Compound; Symmetry; Case; Functional; Remark; ΔE_sub [eV]
RuSn2; I4/mcm; As substituting for Sn, 1 in 16; PET-OMAD-S (machine-learned potential); -; 0.14
tetragonal Ga1 Mg1 Pt5; P4/mmm, No. 123; arsenic-on-gallium substitution, 1 in every 4 substituted; PET-OMAD-S (machine-learned potential); -; 0.00
ZrNbMn2; Fm-3m; Ta substituting for Nb, 1 in 8; BEEF-vdW; doubtful: it includes the strain energy of another functional's geometry; -0.19
Mg2B; P-3m1; Al substituting for B, 1 in 18; HSE; -; 2.56
orthorhombic Bi1 O4 Ta1; Pnc2, No. 30; gallium-on-bismuth substitution, 1 in every 4 substituted; GGA-PBEsol; -; -0.59
trigonal Hf3 S1 Se9 Zr2; P3m1, No. 156; chlorine-on-selenium substitution (site 1 of 9), 1 in every 36 substituted; r²SCAN; doubtful: it includes the strain energy of another functional's geometry; -0.55
tetragonal Ba1 Ca1 Ge2 Rh2; P4mm, No. 99; arsenic-on-germanium substitution (site 2 of 2), 1 in every 8 substituted; HSE; -; -0.50
monoclinic Mo3 S2 Se6 Ti1; Cm, No. 8; arsenic-on-sulfur substitution (next to 3 Mo), 1 in every 4 substituted; HSE06+D3(BJ); -; 2.07